compound, case, theory, remark, upper edge of the ALD window within the scanned range of 50 to 400 °C [°C]
thermal Ir ALD on Ir(211) with [Ir(hfac)(CO)2] as precursor and N2H4 as co-reactant, "doses: 10 Pa for 2 s then 100 Pa for 10 s, with 5 s purges, hfac: hexafluoroacetylacetonate", a mean-field microkinetic model on RPBE//rev-vdW-DF2 (worse than guessing on published processes), "this model missed its lab check; every site acts as a step edge in the model; the precursor already loosens a ligand as it lands; the model has no sink for the precursor's carbon, so any that stays limits growth; no sign that the precursor is stable", 400
"thermal ALD of Cu on Cu(111) from Cu(hfac)2, then chd", "doses: 10 Pa for 2 s then 100 Pa for 10 s, with 5 s purges, chd: 1,3-cyclohexadiene, hfac: hexafluoroacetylacetonate", a mean-field microkinetic model on r²SCAN+rVV10//rev-vdW-DF2 (worse than guessing on published processes), "this model missed its lab check; the precursor already loosens a ligand as it lands; the model has no sink for the precursor's carbon, so any that stays limits growth; no sign that the precursor is stable; the window has gaps", 400
thermal ALD of Ru on Ru(10-15) using Ru(Me-amd)2(CO)2 followed by O3 and then H2, "doses: 10 Pa for 2 s then 100 Pa for 10 s then 100 Pa for 10 s, with 5 s purges, Me-amd: N,N'-dimethylacetamidinate", a mean-field microkinetic model on rev-vdW-DF2 (worse than guessing on published processes), "this model missed its lab check; every site acts as a step edge in the model; the precursor already loosens a ligand as it lands; the model has no sink for the precursor's carbon, so any that stays limits growth; no sign that the precursor is stable; rests on which adsorbates are assumed to crowd each other; the precursor may go on decomposing, so the real window may end far lower; the film may be impure; by-products leave only because the model's crowding weakens their binding", 400